First-principles data

Compound, Symmetry, Case, Theory, Largest atomic spin magnetic moment [μ_B]
RbLiRhF6 (11-20) surface, #149, 10.5 Å thick film, PBEsol, 0.611
Ba2Lu2O5, Ima2, "neutral Li interstitial, 36-atom cell", r2SCAN, 0.024